compound  symmetry  functional  remark  maximum zone-center phonon frequency (no LO-TO splitting) [cm⁻¹]
orthorhombic Pd$_{6}$Au$_{5}$In  Immm  PET-OMat-S (machine-learned potential)  without LO-TO splitting  178
tetragonal ZrTaCoSi$_{2}$  I$\bar{4}$m2  DFT (PBEsol)  without LO-TO splitting  518
IrAlF6  R-3  DFT (PBEsol)  without LO-TO splitting  658
orthorhombic La$_{3}$Pd$_{2}$Au$_{3}$  Cmcm  DFT (PBEsol)  without LO-TO splitting  155
tetragonal YZr$_{4}$Ru$_{5}$  P4/mmm  DFT (PBEsol)  without LO-TO splitting  277
monoclinic PdSnSe$_{4}$  C2/m  rVV10  without LO-TO splitting  224
trigonal MoVC$_{2}$  P$\bar{3}$m1  DFT-LDA  without LO-TO splitting  704
monoclinic In$_{5}$As$_{2}$Sb$_{3}$  C2/m  MACE-MPA-0 (machine-learned potential)  without LO-TO splitting  129